| Crystal | Space group | Case | Method | Remark | Result |
|---|---|---|---|---|---|
| Sn₃GeS₈ | - | 2D sheet, +3% uniaxial strain along a shortest lattice vector | PBEsol | - | electron affinity (EA) 5.66 eV |
| MgZnSeTe | R3m | - | PET-OMAD-S (machine-learned potential) | - | formation energy per atom -0.62 eV atom⁻¹ |
| NbMo2ReS8 | - | sheet, +2% biaxial strain in its plane | PET-OMAD-S (machine-learned potential) | - | strain-induced change in total energy 10.37 meV/atom; mean in-plane 2D stress (positive = tensile) 2.787 N/m |
| TaTiGe₂ | Pmm2, #25 | - | MS2 | doubtful: it includes the strain energy of another functional's geometry | formation energy per atom -0.38 eV atom⁻¹ |
| GaB₅N₅As | P3m1, #156 | - | rev-vdW-DF2 | - | cell volume per atom 9.5 Å3/atom |
| AlAuTe₂ | P3m1, #156 | -3.6% biaxial strain in the (0001) plane, other dimensions held | PBEsol | - | electronic density of states near the Fermi level (within about 0.2 eV) 0.289 states/eV per atom; average v_F 3.700 10⁵ m/s; strain-induced change in total energy 27.67 meV/atom; avg. in-plane stress (+ = tension) -4.411 GPa |
| Al₅Cu₄Pt₃ | Cmm2, #35 | on the lattice of Co3Cu4Al5 | PBEsol | - | electronic density of states near the Fermi level (within about 0.4 eV) 0.330 states/eV per atom |
| Zn₄ScLiGe₄ | P4mm, #99 | - | PBEsol | - | formation energy per atom -0.14 eV atom⁻¹ |
| NiCo₂Li₃O₆ | C2/m, #12 | +1.6% biaxial strain in the (001) plane | HSE06 | - | magnetic moment per atom 0.08 μB per atom |
| VMoS₂Se₂ | P3m1, #156 | - | r2SCAN | - | magnetic moment per atom 0.15 μB per atom |
| CaGe₆N₈ | Imm2, #44 | - | HSE06@PBE | - | theoretical direct band gap 4.537 eV |
| Zn₃MgSeTe₃ | P3m1, #156 | at 3 GPa | PBEsol | - | theoretical direct band gap 0.596 eV |
| In2TeS | Ima2 | +1.2% biaxial strain in the (001) plane | PBEsol | - | cell parameter a 6.822 angstrom; lattice constant b 8.225 angstrom; unit-cell parameter c 8.027 angstrom; ρ 5.741 g/cm³; average nearest-neighbor distance 2.803 angstrom; min. Te–1NN distance 2.824 angstrom |
| alpha-Ti | P6₃/mmc, #194 | +1.5% uniaxial strain along [1-100], other dimensions held | r2SCAN | - | minimum optical phonon frequency ω_min at the Γ point (imaginary modes negative) 149.0 cm⁻¹ |
| AlBNAs | P3m1 | on the lattice of AlBNP | revTPSS | - | electronic density of states near the Fermi level (within about 0.2 eV) 0.173 states/eV per atom |
| AlBP₂ | R3m, #160 | - | PET-OMat-S (machine-learned potential) | - | cell volume per atom 16.2 Å3/atom |